Simulation summary

Re3As7 in Im-3m, Sn_As (next to 1 As and 3 Re), 1/28 substitution by PET-OMat-S (machine-learned potential) => substitution energy 0.3 eV
hexagonal InGaO3, Ca_In, 1/6 substitution by r2SCAN meta-GGA => substitution energy -0.7 eV
CaCo2BP in I4mm, Pd substituting for Co, 1 in 10 by r²SCAN+rVV10 => substitution energy 0.6 eV
PtTa2S6 in C2/m, As_S (site 1 of 3), 1/18 substitution by PET-OMAD-S (machine-learned potential) (remark: doubtful: it includes the strain energy of another functional's geometry) => substitution energy 1.6 eV
Ti2TaNbN4 in I4/mmm, C_N (next to 1 Nb, 1 Ta and 4 Ti), 1/20 substitution by r²SCAN+SOC (remark: doubtful: it includes the strain energy of another functional's geometry) => substitution energy 1.0 eV
V7Co in Im-3m, Ti_V (next to 8 V), 1/28 substitution by BEEF-vdW (remark: doubtful: it includes the strain energy of another functional's geometry) => substitution energy 0.5 eV
Ta4CuGa in I422, Mn_Cu, 1/4 substitution by DFT (PBEsol) => substitution energy 0.0 eV
RuNiCu2Al4 in Amm2, Cd_Al (site 1 of 2), 1/16 substitution by optB88-vdW (remark: doubtful: it includes the strain energy of another functional's geometry) => substitution energy 1.4 eV
SnSi7 in Pmm2, Al_Si (site 4 of 7), 1/28 substitution by DFT (PBEsol) => substitution energy 0.4 eV
beta2-Na2ThF6, O_F (3-fold site), 1/18 substitution by HSE06 hybrid DFT => substitution energy 4.1 eV
Ni6SnSe2 in Cm, Ga substituting for Sn, 1 in 4 by r2SCAN meta-GGA => substitution energy -0.6 eV
Pt3Au in Pm-3m, Co_Au, 1/8 substitution by r2SCAN meta-GGA => substitution energy -0.7 eV
BaH4O2Br2 in C2/c, S substituting for O, 1 in 16 by HSE06 hybrid DFT => substitution energy 3.2 eV
Ni5Ge3 in P63/mcm, Sb_Ge, 1/12 substitution by SOGGA (remark: doubtful: it includes the strain energy of another functional's geometry) => substitution energy 1.1 eV
cubic Hf3N4 in I-43d, Ti substituting for Hf, 1 in 12 by HSE06 hybrid DFT (remark: doubtful: it includes the strain energy of another functional's geometry) => substitution energy 1.1 eV
Ti8Co3Ag in P4/mmm, Cd_Ag, 1/4 substitution by DFT (PBEsol) => substitution energy 0.0 eV